Computed values

r2SCAN+rVV10 run on monoclinic AlB2P3O12 (Cc) finished: static εr = 3.8
r2SCAN run on tetragonal LaSbO (P4/nmm) finished: volume per atom = 24.2 Å³/atom
HSE06 run on orthorhombic NaAuSe (Cmcm) finished: calculated electronic band gap = 2.46 eV
linear response in PBEsol run on LaCo2SiB (I4mm) finished: electron-phonon coupling constant λ = 0.27
r2SCAN+rVV10 run on NaNbN2 (Cm) finished: formation energy = -1.04 eV atom⁻¹
r2SCAN run on Heusler LuPd2Pb finished: formation energy = -0.72 eV atom⁻¹
r2SCAN run on Li3Cu2P2 (P3m1) finished: net magnetic moment μ = 0.00 μB per atom
r2SCAN run on orthorhombic ZnBeSi2O6 (C222) finished: net magnetic moment μ = 0.00 μB per atom